Simulation summary

formula, system, theory, remark, result
O vacancy near the interface of SiO2 on the polar faces of Al0.25Ga0.75N, "N-face (000-1) Al0.25Ga0.75N/a-SiO2 interface 2, site 1.4 Å into the SiO2, bonded to 2 Si", DFT-HSE06, one site in one model; a metastable level; not converged with the cell's size; this method missed its lab check, "vertical trap level above EV of Al0.25Ga0.75N, charge state +2 → +1 3.89 eV; lattice relaxation energy following the vertical +2 → +1 transition 1.34 eV; vertical trap level above EV of Al0.25Ga0.75N, charge state +1 → +2 0.87 eV; lattice relaxation energy following the vertical +1 → +2 transition 1.69 eV; ΔQ = (Σ mi ΔR_i²)^½ between charge states +2 and +1 3.6 amu^½ Å"
Al vacancy near the interface of Si3N4 on the polar faces of Al0.25Ga0.75N, "3.9 Å into Al0.25Ga0.75N from interface 2, N-polarity (000-1) face of Al0.25Ga0.75N touching Si3N4, 4 bonds to N", DFT-HSE06, one site in one model; a nearby site is lower; a lower state of another sort isn't counted; this method missed its lab check, "vertical trap level above EV of Al0.25Ga0.75N, charge state -1 → -2 2.85 eV; lattice relaxation energy following the vertical -1 → -2 transition 0.71 eV; vertical trap level above EV of Al0.25Ga0.75N, charge state -2 → -1 1.53 eV; lattice relaxation energy following the vertical -2 → -1 transition 0.60 eV; ΔQ = (Σ mi ΔR_i²)^½ between charge states -1 and -2 1.9 amu^½ Å"
V_Al defect in the interface region of Al2O3 on Al0.25Ga0.75N(0001), "4.1 Å into Al0.25Ga0.75N from interface 2, N-polarity (000-1) face of Al0.25Ga0.75N touching Al2O3, 4 bonds to N", DFT-HSE06, one site in one model; the defect moves or rebonds away from this site; not converged with the cell's size; this method missed its lab check; includes rebonding, "vertical trap level above EV of Al0.25Ga0.75N, charge state +4 → +3 1.08 eV; lattice relaxation energy following the vertical +4 → +3 transition 0.82 eV; vertical trap level above EV of Al0.25Ga0.75N, charge state +3 → +4 -0.62 eV; lattice relaxation energy following the vertical +3 → +4 transition 0.88 eV; ΔQ = (Σ mi ΔR_i²)^½ between charge states +4 and +3 15.4 amu^½ Å"